r²SCAN on r²SCAN+rVV10 geometries run on Al2O3 (amorphous, bare surface), Al atom (in C2H6Al; bonded to 2 C, and to 2 O of the surface) of reacted AlMe2Cl (split into C2H6Al (on Al and O) and Cl (on Al)), coverage 0.90 × 10¹⁴ cm⁻² (remark: one small patch, and a learned potential made the glass; other products may be lower) finished: ground-state partial charge on Al from Bader analysis = 2.37 e, Al Bader charge (core-hole state, incl. hole charge) = 2.56 e, increase in the adsorbate's Bader electron population with the core hole (an overestimate of the charge transfer) = 0.28
DFT-r2SCAN run on wurtzite aluminum nitride (P6_3mc, #186), Ge–O complex (Ge_Al–O_N), in the q = 0 charge state finished: Bader charge on a single Al atom at 5.2 Å from the defect centre = 2.41 e